Calculated properties

r2SCAN+U run on BiNiIO6 (space group P-31c) finished: E_f = -0.94 eV/atom
r2SCAN+rVV10 run on Sc2NiSi (space group Amm2) finished: E_f = -0.69 eV/atom